DFT results

Calculations on an O atom (bonded to 2 In and 2 Ga; to 2 In and 1 Ga without the defect; 1.76 Å from the defect) at interstitial H (charge -1; as a hydroxyl; nearest metals In at 2.5 Å, In at 2.6 Å, In at 2.6 Å, Ga at 2.9 Å and In at 3.0 Å) in amorphous In-Ga-Zn oxide (In:Ga:Zn = 1:2:1) with LAK on r2SCAN geometries (remark: such values missed their lab check; a learned potential made the glass; it may ionize in a larger cell; metals trap two of the electrons, and in HSE06 such forms are almost never as stable as charge +1; includes a lasting rearrangement of the glass; the sign means little, as η is near 1) yield a ¹⁷O quadrupolar coupling constant C_Q of 1.90 MHz.
Calculations on an O atom (bonded to 3 In and 1 Ga; 2.33 Å from the defect) at an O vacancy (charge +2; the missing O was bonded to 1 In and 3 Ga; nearest metals In at 2.0 Å, Ga at 2.3 Å, Ga at 2.5 Å, Ga at 2.6 Å and Ga at 2.9 Å) in amorphous InGaO_x (In/Ga = 1/1) with LAK on r2SCAN geometries (remark: such values missed their lab check; a learned potential made the glass) yield a ¹⁷O quadrupolar coupling constant C_Q of 2.70 MHz.
With LAK on r2SCAN geometries, we obtain for an O atom (bonded to 2 Ga and 1 Zn; 3.10 Å from the defect) at an O vacancy (charge +2; the missing O was bonded to 1 In, 1 Ga and 2 Zn; nearest metals In at 2.4 Å, Zn at 2.5 Å, Zn at 2.8 Å, Ga at 3.0 Å and Ga at 3.3 Å) in amorphous In-Ga-Zn-O (In:Ga:Zn = 1:3:2) (remark: such values missed their lab check; a learned potential made the glass) a ¹⁷O quadrupolar coupling constant C_Q of 4.71 MHz.
With LAK on r2SCAN geometries, we obtain for an O atom (bonded to 3 In and 1 Zn at 1.99 to 2.27 Å) in amorphous InZnO_x (In/Zn = 1/2) (non-defective cell, melt-quench realization 2) (remark: such values missed their lab check; a learned potential made the glass; the sign means little, as η is near 1) a ¹⁷O quadrupolar coupling constant C_Q of -1.51 MHz.